{"compound": "indium gallium zinc oxide", "space_group": "#10", "system": "Co-on-Ga substitution, Ga and Zn ordered in rows, charge +1, spin 3/2, about Cs symmetry, nucleus: Zn with 4 O at 1.97 to 2.01 Å, 3.36 Å from the atom with the most spin, mean of 2 alike", "method": "r2SCAN on HSE06 geometries", "remark": "the ground state is unsure; the isotropic part lacks core polarization", "a_iso(⁶⁷Zn) [MHz]": 1.19, "axial hyperfine parameter b(⁶⁷Zn) (where A∥ = a + 2b) [MHz]": 0.55}
{"compound": "wurtzite zinc monoxide", "system": "defect pair of a Si-on-Zn substitution and a Zn vacancy defect, charge +2, spin 1, about Cs symmetry, nucleus: Zn with 4 O at 1.94 to 2.00 Å, 2.0 Å from the atom with the most spin, mean of 2 alike, the higher in isotropic coupling's size of 2 such", "method": "DD-PBE0 on HSE06 geometries", "remark": "the isotropic part lacks core polarization", "a_iso(⁶⁷Zn) [MHz]": -10.2, "axial hyperfine parameter b(⁶⁷Zn) (where A∥ = a + 2b) [MHz]": -1.07}